a-InGaO (In:Ga = 3:1), O atom (of those within 4 Å) whose 1s level changes most at an O vacancy holding one H (charge +1) by LAK ΔSCF on r²SCAN geometries (remark: not checked against measurements; a learned potential made the glass; some sites aren't minima in HSE06; some sites include a lasting rearrangement of the glass) → O 1s binding energy shift scatter (1σ, 24 sites) 0.37 eV
amorphous In-Ga-Zn-O (In:Ga:Zn = 3:1:1), O atom (of those within 4 Å) whose 1s level changes most at an O vacancy (charge +2) by HSE06 ΔSCF on r²SCAN geometries (remark: not checked against measurements; a learned potential made the glass; some sites aren't minima in HSE06; some sites include a lasting rearrangement of the glass) → O 1s binding energy shift scatter (1σ, 34 sites) 0.37 eV